{"compound": "RuOsAl4", "space_group": "Cmmm", "method": "PBEsol", "transverse sound velocity vt of the polycrystalline aggregate [km s⁻¹]": 4.158, "ΘD (elastic) [K]": 571.1}
{"compound": "Hf3NbC4", "space_group": "Pm-3m", "method": "LDA", "transverse sound velocity vt of the polycrystalline aggregate [km s⁻¹]": 4.196, "ΘD (elastic) [K]": 608.3}
{"compound": "barium fluorosilicate (BaSiF6)", "space_group": "R-3m", "method": "PBEsol", "remark": "doubtful: two programs disagree under PBEsol", "transverse sound velocity vt of the polycrystalline aggregate [km s⁻¹]": 2.481}
{"compound": "ordered Al0.5In0.5P", "space_group": "P-4m2", "method": "PET-OMAD-S (machine-learned potential)", "transverse sound velocity vt of the polycrystalline aggregate [km s⁻¹]": 3.026, "ΘD (elastic) [K]": 355.0}